First-principles data

Compound  Symmetry  Case  Theory  Remark  Result
cubic RhAl  Pm-3m, cubic  ruthenium atoms randomly occupying rhodium lattice sites, defect-to-lattice-site ratio 2.8:100, corresponding to 6% of the rhodium positions  GGA-PBEsol  -  typical Ru–Ru nearest-neighbor distance 4.36 Å; typical dNN(Ru→Rh) 2.98 Å; typical dNN(Ru→Al) 2.55 Å; typical Rh–Rh nearest-neighbor distance 2.96 Å; typical dNN(Rh→Al) 2.57 Å; typical Al–Al nearest-neighbor distance 2.97 Å
Ru35Al65 with an amorphous structure  -  melted and then quenched  GGA-PBEsol  one sample is partly crystalline; a learned potential made the glass  typical Ru–Ru nearest-neighbor distance 2.96 Å; Ru-to-closest-Al separation (typ.) 2.45 Å; typical Al–Al nearest-neighbor distance 2.62 Å
tetragonal Ru2Al3  I4/mmm, tetragonal  aluminum atoms randomly occupying ruthenium lattice sites, defect-to-lattice-site ratio 3.0:100, corresponding to 8% of the ruthenium positions  GGA-PBEsol  -  typical Ru–Ru nearest-neighbor distance 3.03 Å; typical dNN(Ru→Al) 2.50 Å; typical Al–Al nearest-neighbor distance 2.68 Å